Calculated properties

Crystal & System & Functional & Remark & Lattice thermal conductivity at 300 K (perpendicular to c) [W/(m K)] & Lattice thermal conductivity at 300 K (along c) [W/(m K)] \\
\hline
β-Si$_{3}$N$_{4}$ & H dopant on a N site ($\mathrm{H_{N}}$), 1 × 10²⁰ cm⁻³ defects of charge +2 at the N(2c) site on the C$_{3}$ axis, excluding scattering by free carriers & PBEsol (partly with r2SCAN force constants) + T-matrix and Boltzmann transport & the same calculation in r2SCAN missed its lab check on dopants that give free carriers; the defect's scattering is probably a little low; this method makes the pure crystal's conductivity far too high; rough, as a distortion around the defect is nearly unstable & 58.2 & 123 \\